formula; functional; remark; calculated band gap (tail states excluded) [eV]
glassy As36S53Sb11; HSE06; a learned potential made the glass; 2.432
amorphous Si18S82; HSE06; a learned potential made the glass; 3.535
amorphous Ge22Se62.4Te15.6; HSE06; a learned potential made the glass; 2.052
glassy Ge6Se34.5Si19Te40.5; HSE06; a learned potential made the glass; 1.861
glassy As18Ge26S46Si10; HSE06; a learned potential made the glass; 2.176
glassy As26Se74; HSE06; a learned potential made the glass; 2.102
amorphous Ge26S37Se37; HSE06; a learned potential made the glass; 2.694
glassy As7Ge34Sb19Se40; HSE06; a learned potential made the glass; 1.573
glassy As11Ge32Se43Si14; HSE06; a learned potential made the glass; 1.782
glassy As26S69Si5; HSE06; a learned potential made the glass; 2.963
glassy Ga12Ge7Te81; HSE06; a learned potential made the glass; 1.168
glassy Ge25S22.5Te52.5; HSE06; a learned potential made the glass; 1.516
amorphous Si17S83; r2SCAN+D3; a learned potential made the glass; 2.683
amorphous As13Si9S55.4Te22.6; HSE06; a learned potential made the glass; 2.117
glassy Ge31Sb21Se26.4Te21.6; HSE06; a learned potential made the glass; 1.364
glassy As10Ge14Se76; HSE06; a learned potential made the glass; 2.317
glassy Ga13Ge24S37.8Te25.2; r2SCAN+D3; a learned potential made the glass; 1.376
glassy As42Ga8Se39.5Te10.5; HSE06; a learned potential made the glass; 1.831
glassy Ga15Ge27Se51Si7; HSE06; a learned potential made the glass; 2.132
amorphous Ge35Si16Se34.3Te14.7; HSE06; a learned potential made the glass; 1.639
glassy As41Ga14Te45; HSE06; a learned potential made the glass; 1.459
glassy Ge30S48.6Se11.4Si10; HSE06; a learned potential made the glass; 2.661
glassy Ga5Si11Te84; r2SCAN+D3; a learned potential made the glass; 0.906
glassy Ga7Ge33Se42Si18; HSE06; a learned potential made the glass; 1.873